Zn4S3Se in P3m1, +2% uniaxial strain along [11-20] | DFT (PBE) | CBM effective mass 0.16 m₀
AgCl₆Cs₂Y in Fm3̄m, biaxial ε_∥ = +2%, (001) plane | DFT (PBEsol) (remark: without LO-TO splitting) | highest optical phonon frequency at Γ 290 cm⁻¹